DFT results

- a Si vacancy near the interface of Si2N2O on Si(001), 3.5 Å into the Si from interface 1, at a site bonded to 4 Si: HSE (remark: one site in one model; a nearby site is lower; a lower state of another sort isn't counted; a broken-symmetry spin state; this method missed its lab check) unrelaxed charge transition level (0 → -1, initial-state geometry) with respect to the valence band top of Si 0.95 eV, E(q = -1, geometry of q = 0) − E(q = -1, relaxed geometry) 0.20 eV, unrelaxed charge transition level (-1 → 0, initial-state geometry) with respect to the valence band top of Si 0.58 eV, E(q = 0, geometry of q = -1) − E(q = 0, relaxed geometry) 0.18 eV, ΔQ = (Σ m_i ΔR_i²)^½ between charge states 0 and -1 2.0 amu^½ Å